Simulation summary

* Pd3In7 in Im-3m, Pt_Pd center, 1 of 12 replaced: r²SCAN+rVV10 substitution energy -0.2 eV